DFT results

## MgZnO2 (Pmc21), Rh on Mg's site, an ordered alloy
r²SCAN with HSE06 band edges results
remark: less sure for a partly filled d or f shell; the host's gap may be too narrow
(+2/+1) thermodynamic transition level above the valence band edge: 1.09 eV
(+2/+1) thermodynamic transition level below the conduction band edge: 2.77 eV
(+1/0) thermodynamic transition level above the valence band edge: 1.97 eV
(+1/0) thermodynamic transition level below the conduction band edge: 1.90 eV

## complex of one oxygen vacancy and 2 hydrogen atoms near the a-SiO2/a-InGaZnO4 interface, 2.2 Å deep in a-InGaZnO4, measured from interface 2
HSE results
remark: one site in one model; the passivant doesn't stay bonded at the defect
total spin moment in charge state +2: 0.00 μB

## intermediate of the gas-phase protolysis SiH(N(CH3)2)3 + HBr → SiHBr(N(CH3)2)2 + HN(CH3)2, 2S + 1 = 1, sole reacting bonds: old Si-N, new H-N
PBE0-D3(BJ)//ωB97X-D3(BJ) results
remark: not checked against measurements
enthalpy at 298 K with respect to the infinitely separated reactants: -65.6 kJ mol⁻¹

## Ni(CH3CH(CH3)NC(CH3)NC(CH3)CH3)(iPr-amd) adsorbed on Al-terminated Ni2Al3(10-11), iPr-amd: N,N'-diisopropylacetamidinate
rev-vdW-DF2 results
remark: some starts fell apart, so it may be short-lived
adsorbate net charge from Bader charge analysis: -3.73 e
adsorption-induced work function shift Δφ for a surface area of 1.93 nm² per adsorbate: -0.87 eV
upper end of the adsorbate's harmonic vibrational spectrum: 3078 cm⁻¹

## SiBrI(a) → SiI(a) + Br(a) on the Si-terminated (110) face of Mo5Si3
rev-vdW-DF2 results
remark: not checked against measurements
reaction energy at infinite separation of the adsorbed species: -0.49 eV

## c-Si, Si_i center, spin-polarized, total moment 0 μB at charge state 0 and 1 μB at charge state -1
DD-r²SCAN results
remark: such values missed their lab check
PL band width W(0 K) for hole capture by the -1 state: 0.09 eV

## charge-neutral 180° DW in monolayer SnS-type GeS, at +4% strain along the armchair axis with the other axis held, started between two rows, two walls per 6 cells
r²SCAN+rVV10 results
remark: not checked against measurements; the wall may be at a saddle, and functionals differ widely
domain wall formation energy (< 0 when stripe domains are lower in energy): 169.36 meV/Å
ratio of the peak polar displacement between domain walls to that of the monodomain layer: 1.04

## rutile-type TiO2 with 1 Dy on the Ti sublattice and 1 F on the O sublattice per 16-formula-unit cell, lowest-energy arrangement identified, zero stress, space group Cm (No. 8), axes of the ideal rutile cell with a ≤ b
PBEsol on r²SCAN+rVV10 geometries results
remark: not checked against measurements; the rutile cell can't hold a distortion that may lower it
average oxygen Born charge along a: -2.94 e
avg. O Born effective charge (BEC, bb component): -2.93 e
mean Z*_cc(O): -3.61 e
average fluorine Born charge along a: -1.61 e
avg. F Born effective charge (BEC, bb component): -1.64 e
mean Z*_cc(F): -1.82 e